Calculated properties

Q: What does G0W0 from r2SCAN give for mercury indium sulfide thiospinel (start: r²SCAN)?
A: The difference between the direct and fundamental band gaps (G0W0 from r2SCAN) is 0.26 eV.

Task: estimate the a learned potential, on a structure that the potential relaxed and DFT didn't result for GaAl3S4 (space group P3m1).
Answer: volume of the MLFF-optimized structure without DFT optimization 21.55 Å³ per atom, MLIP formation energy (MLIP-relaxed structure, no DFT relaxation) -1.014 eV per atom and ML-potential decomposition energy (negative if stable, structure relaxed by the potential and not by DFT) 88 meV per atom

Q: What does r2SCAN+rVV10 give for KNaCrCl4 (space group P21)?
A: The density is 2.49 g/cm^3 and the cohesive energy (E_coh) is 3.46 eV per atom.

Task: estimate the DFT-PBE result for YIr2B2 (space group Fddd, no. 70).
Answer: modulus of rigidity 47.5 GPa and Young's modulus E 132 GPa

Task: estimate the r2SCANh result for La2WH6 (space group Fm-3m, no. 225).
Answer: calculated band gap Eg 0.5 eV

Q: What does r2SCAN+D4 give for PSBr7 (space group C2/m)?
A: The volume per atom is 39 Å³ per atom.

Q: What does DFT-r2SCAN give for TaIrGe (space group Pnma, no. 62)?
A: The volume per atom is 16 Å³ per atom.

Q: What does DFT-r2SCAN give for Mn3Co2Rh4Ge3 (space group P-3m1, no. 164)?
A: The largest site-resolved magnetic moment is 3.67 Bohr magnetons, the magnetic polarization J is 1.12 T, the absolute DOS spin polarization at EF is 77 % and the min(E_non-FM) − EFM is 56 meV per magnetic atom.